r²SCAN+rVV10 predicts that the reaction [C6H17N2Si]* + RuCpEt(CO)2 → [C6H17N2Si]Ru(C5H5)Et(CO)* + CO (RuCpEt(CO)2 = dicarbonyl(cyclopentadienyl)(ethyl)ruthenium) at a full inhibitor layer of bis(dimethylamino)dimethylsilane (bound by SiMe2(NMe2)2 → SiC6H17N2* + ½ H2; 1.9 per nm²) on clean (0001) surface of ruthenium (1.57 nm² surface unit cell) (remark: not checked against measurements; an unconfirmed saddle) has a TS energy relative to separated reactants of 1.74 eV and an activation barrier from the adsorbed state of 2.39 eV.
rev-vdW-DF2//r²SCAN+rVV10 gives the reaction O-H* + Ru(EtCp)2 → O-Ru(EtCp)* + EtCpH (Ru(EtCp)2 = bis(ethylcyclopentadienyl)ruthenium) at a full inhibitor layer of pivalic acid (bound by tBuCOOH + OH* → C5H9O2* + H2O; 2.8 per nm²) on amorphous SiO2 film surface with an areal OH density of 4.1/nm² (1.45 nm² surface unit cell) (remark: not checked against measurements; one patch of a glass that a learned potential made; the slab has a lower form) a TS energy relative to separated reactants of 2.77 eV, an activation barrier from the adsorbed state of 3.34 eV, a ΔE, separated reactants → adsorbed products of 2.05 eV and an E(separated products) − E(separated reactants) of 2.02 eV.
r²SCAN+rVV10 predicts that the reaction [C5H7O2]* + Mo(NtBu)2(NMe2)2 → NMe2* + [C5H7O2]Mo(NtBu)2(NMe2)* (Mo(NtBu)2(NMe2)2 = bis(tert-butylimido)bis(dimethylamido)molybdenum) at a full inhibitor layer of acetylacetone (enol) (bound by Hacac → C5H7O2* + ½ H2; 3.3 per nm²), less one molecule per cell, on clean (110) surface of molybdenum (1.54 nm² surface unit cell) (remark: not checked against measurements; from a constrained structure, not a true saddle) has a TS energy relative to separated reactants of 1.07 eV and an activation barrier from the adsorbed state of 2.04 eV.
rev-vdW-DF2//r²SCAN+rVV10 gives the reaction [C4H7O]* + Ru(tmm)(CO)3 → [C4H7O]Ru(tmm)(CO)2* + CO (Ru(tmm)(CO)3 = tricarbonyl(trimethylenemethane)ruthenium) at a full inhibitor layer of butanal (bound by butanal → C4H7O* + H*; 3.8 per nm²) on bare C54 TiSi2(001) surface (1.57 nm² surface unit cell) (remark: not checked against measurements; from a constrained structure, not a true saddle; the constraint may raise the top; the slab has a lower form) a TS energy relative to separated reactants of 1.79 eV and an activation barrier from the adsorbed state of 2.37 eV.
r²SCAN+rVV10 gives the reaction MoO2Cl2 → MoO2Cl* + Cl* at a full inhibitor layer of aniline (bound by aniline → C6H6N* + ½ H2; 2.0 per nm²), less one molecule per cell, on clean (110) surface of tungsten (1.48 nm² surface unit cell) (remark: not checked against measurements; an unconfirmed saddle) a TS energy relative to separated reactants of -5.37 eV.
optB88-vdW//r²SCAN+rVV10 predicts that the reaction Mo(MeCp)(CO)2(NO) → O* + C8H7MoNO2* (Mo(MeCp)(CO)2(NO) = dicarbonyl(methylcyclopentadienyl)(nitrosyl)molybdenum) at a full inhibitor layer of butanethiol (bound by BuSH → C4H9S* + ½ H2; 5.6 per nm²) on clean TiN(100) (1.78 nm² surface unit cell) (remark: not checked against measurements; a structure isn't fully relaxed; the inhibitors move aside, over an unknown barrier; the reference layer relaxed to a lower form; the top may be a constrained point on the way into the layer) has a TS energy relative to separated reactants of 5.51 eV and a change in transition-state energy due to the inhibitor (inhibited − uninhibited, most favorable site on each) of 7.62 eV.
rev-vdW-DF2 on r²SCAN+rVV10 geometries gives the reaction Si-N + H2O → Si-OH + H-N of one molecule with one Si-N bond in non-crystalline Si2N2O (average of 3 typical bonds) (remark: barely checked against measurements; a learned potential made the glass; probably about 0.2 eV too low, to judge by coupled cluster on molecules; at some sites the attacked bond doesn't fully break) a TS energy (relative to the isolated molecule and bare glass) of 2.40 eV.
ωB97M-V//r²SCAN+rVV10 gives the reaction O-[C3H7Cl2Si]* + HfCp(NMe2)3 → O-Hf(C5H5)(NMe2)2* + [C3H7Cl2Si]NMe2* (HfCp(NMe2)3 = (cyclopentadienyl)tris(dimethylamido)hafnium) at a full inhibitor layer of trichloro(propyl)silane (bound by Si(nPr)Cl3 + H* → SiC3H7Cl2* + HCl; 2.5 per nm²), less one molecule per cell, on amorphous HfO2 film surface with an areal OH density of 6.7/nm² (1.19 nm² surface unit cell) (remark: not checked against measurements; one patch of a glass that a learned potential made) a TS energy relative to separated reactants of 0.57 eV and an activation barrier from the adsorbed state of 1.82 eV.
HSE06-D3(BJ)//r²SCAN+rVV10 gives the reaction N-H* + HfI4 → N-HfI3* + HI on β-phase Si3N4(0001) covered by 6.0 OH and 6.0 NH per nm² (1.50 nm² surface unit cell) (remark: r2SCAN+rVV10 missed its lab check on barriers; other bonds change too; the saddle may be that of another motion; the slab has a lower form) a TS energy relative to separated reactants of 0.56 eV.
r²SCAN on r²SCAN+rVV10 geometries predicts that the reaction Si-Si + NH3 → Si-NH2 + H-Si of one molecule with one Si-Si bond in a-Si:H with 10 at.% H (H12Si108 model) (at one 2.48 Å bond picked for a low transition state, with the attacked Si bonded to 1 H and 3 Si, and the leaving Si to 4 Si at angles of 101°, 118° and 126° to the bond) (remark: barely checked against measurements; a learned potential made the glass; some cells of the glass have a lower form; probably about 0.2 eV too low, to judge by coupled cluster on molecules; the highest of 2 saddles) has a TS energy (relative to the isolated molecule and bare glass) of 0.57 eV.
optB88-vdW//r²SCAN+rVV10 predicts that the reaction O-H* + Mo(C6H6)2 → O-Mo(C6H6)(C6H6·H)* on a-WO3 with 4.1 OH/nm² (W native oxide model) (1.46 nm² surface unit cell) (remark: r2SCAN+rVV10 missed its lab check on barriers; a lower path may exist; a spin crossing wasn't calculated; a structure isn't fully relaxed; one patch of a glass that a learned potential made; the path was followed in a higher electronic state) has a TS energy relative to separated reactants of -0.45 eV.
HSE06-D3(BJ)//r²SCAN+rVV10 gives the reaction O-H* + MoO2Cl2 → O-MoO2Cl* + HCl at a full inhibitor layer of 3-hexyne (bound by hexyne + H* → C6H11*; 2.7 per nm²), less one molecule per cell, on amorphous TiO2 film surface with an areal OH density of 4.1/nm² (1.46 nm² surface unit cell) (remark: not checked against measurements; an unconfirmed saddle; one patch of a glass that a learned potential made) a TS energy relative to separated reactants of -1.06 eV, an activation barrier from the adsorbed state of -0.03 eV and a change in transition-state energy due to the inhibitor (inhibited − uninhibited, most favorable site on each) of 0.00 eV.
rev-vdW-DF2//r²SCAN+rVV10 predicts that the reaction O-H* + Ru(tmm)(CO)3 → O-Ru(CO)3(tmm·H)* (Ru(tmm)(CO)3 = tricarbonyl(trimethylenemethane)ruthenium) at a full inhibitor layer of butylphosphonic acid (bound by BuPO3H2 + OH* → PC4H10O3* + H2O; 4.5 per nm²), less one molecule per cell, on hydroxylated ZrO2(-111) in the monoclinic phase, with 4.5 bridging OH/nm² (1.33 nm² surface unit cell) (remark: not checked against measurements; a higher saddle may lie on the way; from a constrained structure, not a true saddle; the reference layer relaxed to a lower form; the true top may be higher) has a TS energy relative to separated reactants of 2.89 eV, an activation barrier from the adsorbed state of 3.35 eV and a change in transition-state energy due to the inhibitor (inhibited − uninhibited, most favorable site on each) of 2.50 eV.
optB88-vdW//r²SCAN+rVV10 gives the reaction O-H* + Mo(NMe2)4 → O-Mo(NMe2)3* + HNMe2 (Mo(NMe2)4 = tetrakis(dimethylamido)molybdenum) at a full inhibitor layer of acetylacetone (enol) (bound by Hacac + OH* → C5H7O2* + H2O; 3.6 per nm²), less one molecule per cell, on amorphous Al2O3 film surface with an areal OH density of 7.2/nm² (1.11 nm² surface unit cell) (remark: not checked against measurements; one patch of a glass that a learned potential made; the slab has a lower form) a TS energy relative to separated reactants of 1.25 eV, an activation barrier from the adsorbed state of 2.29 eV, a change in transition-state energy due to the inhibitor (inhibited − uninhibited, most favorable site on each) of 2.48 eV, a ΔE, separated reactants → adsorbed products of 0.66 eV and an E(separated products) − E(separated reactants) of 0.97 eV.
r²SCAN on r²SCAN+rVV10 geometries gives the reaction Si-N + H2S → Si-SH + H-N of one molecule with one Si-N bond in hydrogenated amorphous silicon carbon nitride (SiCN:H) with 39 at.% H (model composition Si36N22C28H54) (one representative bond, d(Si–N) = 1.73 Å, attacked Si bound to 2 N + 2 C, leaving N to 1 H + 2 Si, angles to the bond at N = 121°, 123°) (remark: barely checked against measurements; the glass is a bond-switching model; probably about 0.2 eV too low, to judge by coupled cluster on molecules; the attacked bond doesn't fully break) a TS energy (relative to the isolated molecule and bare glass) of 1.83 eV and an activation energy E_a from the lowest-energy pre-reaction state at the bond of 1.84 eV.
PBE0-D3(BJ) on r²SCAN+rVV10 geometries gives the reaction Si-CH3 + NH3 → Si-NH2 + CH4 of one molecule with one Si-CH3 bond in hydrogenated amorphous SiC with 42 atomic percent hydrogen (simulated as Si40C44H60) (attack at Si in 4-fold C coordination, breaking a typical 1.88 Å bond to C, which has 3 H and 1 Si nearest neighbors and bond angles of 106°, 108° and 120° with that bond) (remark: barely checked against measurements; the glass is a bond-switching model; probably about 0.2 eV too low, to judge by coupled cluster on molecules) a TS energy (relative to the isolated molecule and bare glass) of 2.55 eV and an activation energy E_a from the lowest-energy pre-reaction state at the bond of 2.58 eV.